formula, system, functional, Co 3d contribution to the orbital occupied by the extra electron in the rearranged anion [%], C 2p contribution to the orbital occupied by the extra electron in the rearranged anion [%], RMS orbital radius r_rms of the additional electron in the rearranged negative ion [angstrom]
gaseous CoCp(C2Me2)(CO), name: (2-butyne)(carbonyl)(cyclopentadienyl)cobalt, ωB97M-V//ωB97X-D3(BJ), 88, 8, 1.1